1. RbInO2 in R-3m, temperature: 300, carriers: electrons, doping: 19: r²SCAN effective POP energy 53 meV, longitudinal elastic constant cl (input to AMSET) 167 GPa